First-principles data

crystal	symmetry	case	method	calculated band gap [eV]
ordered Cd<sub>0.375</sub>Zn<sub>0.625</sub>O	#156	-	HSE06	1.30
AgCl<sub>6</sub>IrK<sub>2</sub>	#164	under uniaxial strain of +1% in the [1-100] direction	HSE06	3.48
ordered CdSe<sub>0.5</sub>Te<sub>0.5</sub>	#25	-	r2SCAN	0.93
Ba<sub>2</sub>BrP	#166	same cell size and shape as Ba<sub>2</sub>PCl	r2SCAN	1.37